Computed values

monoclinic SrCuInSe3(010) slab (P21/m), 6.1 Å slab | r²SCAN+D3(BJ)-ATM | ionisation energy 4.51 eV
hexagonal Sc6IrSb2 (P-62m) | DFT-PBEsol | formation energy per atom -0.82 eV per atom